DFT results

crystal  space group  system  theory  calculated band gap [eV]
rhombohedral ordered CdSe₀.₅Te₀.₅  No. 160  -  PBE0@PBE  1.60
OsO2  P42/mnm  at 7.5 GPa  PBE  0.00
tetragonal GaInSe₄Zn  No. 82  -  PBEsol  1.11
K4CdSb2  R-3m  -  LDA  0.68